Formula  Case  Functional  Remark  out-of-plane distance from the centre plane of the sheet [Å]
one Sr atom on free-standing pristine monolayer 1T-ZrS2  where it lands  r²SCAN+rVV10  this method missed its lab check  3.24